a-HfO2 slab with 6.7 surface OH per nm², reaction O-[C3H9Si]* + Hf(OiPr)4 → O-Hf(OiPr)3* + [C3H9Si]OiPr (Hf(OiPr)4 = tetraisopropoxohafnium) at a full inhibitor layer of (dimethylamino)trimethylsilane (bound by SiMe3(NMe2) + H* → SiC3H9* + C2H7N; 2.5 per nm²), 1.19 nm² surface unit cell, gas-phase pressure of 10 Pa
functional: transition-state theory on optB88-vdW//r2SCAN+rVV10
remark: not checked against measurements; crowded by its periodic images; one patch of a glass that a learned potential made; with estimated vibrations
log10 of the net rate per site in s⁻¹, ignoring competing reactions (150 °C): -6.8
log10 of the net rate per site in s⁻¹, ignoring competing reactions (250 °C): -6.7
log10 of the net rate per site in s⁻¹, ignoring competing reactions (350 °C): -6.9

bare ruthenium(0001), reaction [C9H15N2]* + HfCl4 → Cl* + [C9H15N2]HfCl3* at a full inhibitor layer of 1,3-diisopropylimidazol-2-ylidene (bound by IiPr → C9H15N2* + ½ H2; 1.9 per nm²), 1.57 nm² periodic slab model
functional: r2SCAN+rVV10
Bader charge of the reacting Ru atom at the transition state: 0.05 e
Bader charge of the reacting N atom at the transition state: -1.10 e
Bader charge of the reacting Hf atom at the transition state: 2.41 e
Bader charge of the reacting Cl atom at the transition state: -0.69 e

clean (100) surface of TiN, MoCl5 adsorbed on a full inhibitor layer of 2,2,6,6-tetramethyl-3,5-heptanedione (enol) (bound by Hthd → C11H19O2* + ½ H2; 1.7 per nm²), 1.78 nm² periodic slab model
functional: r2SCAN+rVV10
remark: not checked against measurements
molecular adsorption energy (negative if bound): -5.58 eV

methylated amorphous SiO2 (a model of SiOCH), with 2.8 Si-CH3 and 1.4 OH per nm², reaction [C4H9O3P]H* + Ru(EtCp)(dmpd) → [C4H9O3P]Ru(EtCp)* + Hdmpd (Ru(EtCp)(dmpd) = (2,4-dimethylpentadienyl)(ethylcyclopentadienyl)ruthenium) at a full inhibitor layer of butylphosphonic acid (bound by BuPO3H2 + OH* → PC4H10O3* + H2O; 0.7 per nm²), 1.45 nm² cell, gas at 10 Pa
functional: transition-state theory on rev-vdW-DF2//r2SCAN+rVV10
remark: not checked against measurements; from a constrained structure, not a true saddle; one patch of a glass that a learned potential made; the slab may have a lower form; the top may be a constrained point on the way into the layer; with estimated vibrations
log10 of the net rate per site in s⁻¹, ignoring competing reactions (150 °C): -11.7
log10 of the net rate per site in s⁻¹, ignoring competing reactions (250 °C): -9.7
log10 of the net rate per site in s⁻¹, ignoring competing reactions (350 °C): -8.3

bare tungsten(110), reaction WF6 → WF5* + F* at a full inhibitor layer of acetylacetone (enol) (bound by Hacac → C5H7O2* + ½ H2; 2.7 per nm²), 1.48 nm² surface unit cell, gas-phase pressure of 10 Pa
functional: transition-state theory on rev-vdW-DF2//r2SCAN+rVV10
remark: not checked against measurements; the adsorbed precursor is ionized, so this holds only at about one per cell; the inhibitors move aside, over an unknown barrier; the product can fall back, so it assumes a further step that takes 1 s; the top may be a constrained point on the way into the layer; with estimated vibrations
log10 of the net rate per site in s⁻¹, ignoring competing reactions (250 °C): -22.0
log10 of the net rate per site in s⁻¹, ignoring competing reactions (400 °C): -19.9
log10 of the net rate per site in s⁻¹, ignoring competing reactions (550 °C): -18.6